Calculated properties

1. Cs1 F4 Sb1 (100) (C2, monoclinic), 7.5 Å film: r2SCAN+D3(BJ)-ATM surface energy σ 0.17 J/m2